DFT results

MACE-MPA-0 (machine-learned potential) predicts that rhombohedral iron palladium (space group R$\bar{3}$m, no. 166) has an elastic constant C44 of 54.03 GPa. HSE06 gives a 2D sheet of WSeTe a calculated smallest direct gap of 1.907 eV.